Within HSE (25% exact exchange in Si, 33% in Ge) defect energies with mass action, Si, doped with 10^18.7 cm⁻³ In and 10^20 cm⁻³ Sn, grown at 750 °C with 10^0 bar of hydrogen is found to have a log10 of the holes per cm³ of 17.89 and a log10 of the compensating charge per cm³ of 12.32.
Within VASP (PBEsol with hybrid band edges), a solid solution of 35 mol% CuI in CuBr, Li-doped at a level of 10^17.9 cm⁻³, after growth at 230 °C with anion share 1 is found to have a log10 of the holes per cm³ of 17.86, an acceptor level of 0.207 eV and a log10 of the compensating charge per cm³ of 18.08.
Si, doped with 10^19.3 cm⁻³ Ga, grown at 1200 °C was studied in VASP (PBEsol), where its log10 of the holes per cm³ equals 19.30, its acceptor level equals 0.0362 eV, its log10 of the compensating charge per cm³ equals 14.03, its log10 of the solubility per cm³ equals 20.35 and its supersaturation equals -0.367 eV.
Within our DFT code (r2SCAN), a solid solution of 8% Ge in Si grown at 900 °C and containing 10^19.5 Ga dopant atoms per cm³ is found to have a log10 of the holes per cm³ of 19.50, an acceptor level of 0.0373 eV and a supersaturation of -0.298 eV.
CdTe with Cu impurities at 10^18.5 cm⁻³, grown at 900 °C under conditions corresponding to 0.9 on a scale from anion-poor (0) to anion-rich (1) was studied in VASP (PBEsol with hybrid band edges), where its log10 of the holes per cm³ equals 17.50, its acceptor level equals 0.143 eV, its log10 of the solubility per cm³ equals 19.72 and its supersaturation equals -0.326 eV.
a solid solution of 10 mol% GaP in GaAs, Zn-doped at a level of 10^18.3 cm⁻³, after growth at 800 °C with anion share 0.9 was studied in VASP (PBEsol with hybrid band edges), where its log10 of the holes per cm³ equals 18.19, its log10 of the solubility per cm³ equals 20.04 and its supersaturation equals -0.705 eV.
ZnTe with 45% CdTe, doped with 10^20.7 cm⁻³ Li and 10^20.3 cm⁻³ S, grown at 1000 °C with anion share 1 was studied in our DFT code (r2SCAN), where its log10 of the holes per cm³ equals 20.44, its log10 of the compensating charge per cm³ equals 19.49, its log10 of the solubility per cm³ equals 20.90 and its supersaturation equals -0.0359 eV.
Within our DFT code (r2SCAN), 4H-SiC, doped with 10^20.65 cm⁻³ Al, grown at 2200 °C with anion share 1 is found to have a log10 of the holes per cm³ of 20.65, a log10 of the solubility per cm³ of 20.65 and a supersaturation of -0.00197 eV.
MgTe with Na impurities at 10^17.65 cm⁻³, grown at 325 °C under conditions corresponding to 1 on a scale from anion-poor (0) to anion-rich (1) was studied in our DFT code (r2SCAN), where its log10 of the holes per cm³ equals 15.74, its log10 of the solubility per cm³ equals 16.09 and its supersaturation equals 0.131 eV.
a 4H-SiC crystal grown in hydrogen (10^−1 bar, 2100 °C, anion share 1) with Al incorporated at 10^18.85 cm⁻³ was studied in VASP (PBEsol with hybrid band edges) (remark: hydrogen from H2 or its compound with the anion, whichever gives it the lower chemical potential), where its log10 of the holes per cm³ equals 16.51, its acceptor level equals 0.354 eV and its supersaturation equals -1.11 eV.
Within our DFT code (r2SCAN), as-grown Ge:Ga (Ga concentration 10^20.2 cm⁻³, growth at 600 °C) is found to have a log10 of the holes per cm³ of 20.20 and a supersaturation of -0.393 eV.
Within VASP (PBEsol with hybrid band edges), lithium-doped CuInSe2 with a dopant concentration of 10^17.2 cm⁻³, grown at 600 °C with anion and copper shares of 0.4 and 0.8 respectively is found to have a log10 of the holes per cm³ of 4.294, a log10 of the compensating charge per cm³ of 19.23 and a supersaturation of -0.793 eV.